Simulation summary

barium niobium molybdenum oxide (Ba₃Nb₂Mo₂O₁₂) in Fdd2 | r2SCAN | density: 6.24 g/cm³ | cohesive energy: 6.23 eV/atom | states at Fermi level: 0.113 per eV per atom
copper nickel oxide (CuNiO₃) in Cmmm, (241)-oriented surface | r2SCAN | work function: 5.94 eV